DFT results

Crystal & Symmetry & Case & Functional & Remark & Ionisation energy [eV] & lab value \\
\hline
(11$\bar{2}$0) Y$_3$C$_2$Br surface & P$\bar{3}$m1 & 7.2 Å thick layer & HSE06 hybrid DFT & - & 2.84 & - \\
(110) zinc blende gallium(III) antimonide surface & - & 4.4 Å thick layer & DFT (PBE) & - & 4.82 & ionisation energy 4.76 eV (single crystal, (110) face, photoelectric threshold) \\
GeO2 & - & (001) film, about 7 Å thick & SCAN & - & 7.51 & - \\
(010) Ba$_3$P$_4$ surface & Fdd2 & 9.2 Å thick layer & DFT (PBE) & - & 2.76 & - \\
(010) AlBN$_2$ surface & Pmc2$_1$ & 15.1 Å thick layer & DFT (PBEsol) & - & 5.31 & - \\
(11$\bar{2}$0) Al$_5$P$_3$N$_2$ surface & R3m & 3.6 Å thick layer & HSE06 hybrid DFT & - & 6.08 & - \\
(001) magnesium metasilicate surface & C2/m & 11.1 Å thick layer & DFT (PBE) & - & 6.08 & - \\
(010) orthorhombic lithium selenoindate surface & - & 4.2 Å thick layer & DFT (PBEsol) & - & 6.19 & - \\
Ge2PBr & - & neutral P-on-Br antisite in a sheet, under +2% of biaxial strain in its plane, 32-atom cell & HSE06@PBE & doubtful & 5.62 & - \\
MgTiNi2Bi2 & R3m & (11-20) surface, 8.6 Å film & PW91 & - & 4.15 & - \\
stishovite (SiO2) & P42/mnm & (100) surface, 4.2 Å film & RPBE & - & 8.77 & SiO2 (amorphous): ionisation energy 9.4 eV \\
(10$\bar{1}$0) wurtzite indium mononitride surface & P6$_3$mc & 6.1 Å thick layer & DFT (PBEsol) & - & 5.25 & - \\
(010) Li$_4$GeSiS$_6$ surface & Cm & 17.7 Å thick layer & DFT (PBE) & - & 5.95 & - \\
(010) Al$_5$P$_2$As$_3$ surface & Cm & 4.0 Å thick layer & revPBE+D3(BJ) & - & 5.69 & - \\
(111) cesium hexaiodozirconate surface & Fm$\bar{3}$m & 6.7 Å thick layer & SCAN & - & 5.96 & - \\
(100) hafnium titanate surface & I$\bar{4}$m2 & 5.8 Å thick layer & HSE03 & - & 7.51 & - \\
(10$\bar{1}$0) wurtzite gallium mononitride surface & - & 11.2 Å thick layer & HSE06@PBE & - & 6.53 & GaN (P63mc): ionisation energy 7.5 eV (p-type; sum of electron affinity and band gap) \\
(100) Sr$_2$Ca$_2$Bi$_2$O surface & Imm2 & 9.6 Å thick layer & PBE+D3 & - & 2.38 & - \\
Sb$_2$SeTe$_2$ & R3m & isolated sheet, layer count 1 & HSE06@PBE & doubtful & 5.51 & - \\
WMoS$_2$Se$_2$ & Cm & isolated sheet, layer count 1 & DFT-LDA & - & 5.70 & - \\
hexagonal LaCl3 & P63/m & (0001) surface, 8.6 Å film & DFT (PBEsol) & - & 7.06 & - \\
(110) chalcopyrite copper indium disulfide surface & - & 7.8 Å thick layer & DFT (PBEsol) & - & 5.14 & CuInS2 (I-42d): ionisation energy 5.05 eV \\
H$_2$CrO$_2$ & Cmc2$_1$ & isolated sheet, 2-layer slab & HSEsol & not the ground state & 3.65 & - \\
W2Mo2S5Se3 & Cm & sheet, 2 layers & r²SCAN+D3(BJ) & doubtful & 4.78 & - \\
(110) indium pyrosilicate surface & C2/m & 5.1 Å thick layer & PBE+D3(BJ) & - & 7.38 & - \\
Sb2Te3 & Pnma & sheet, 1 layer & PBE0@PBE & - & 5.38 & - \\
MnSeO3 & Pnma & (100) surface, 9.0 Å film & DFT (PBEsol) & not the ground state & 5.19 & - \\
Na2HgO2 & I4/mmm & (110) surface, 9.8 Å film & vdW-DF-cx & - & 4.52 & - \\
BiSbSeTe$_2$ & R3m & isolated sheet, layer count 1 & LAK & doubtful & 5.15 & - \\
orthorhombic ZnSiN2 & Pna21 & (010) surface, 9.4 Å film & HSE06@PBE & - & 7.11 & - \\
GaAl2As3 & Imm2 & (010) surface, 6.0 Å film & DFT (PBE) & - & 5.14 & - \\
(111) cubic dilithium sulfide surface & - & 6.6 Å thick layer & TPSS & - & 4.78 & - \\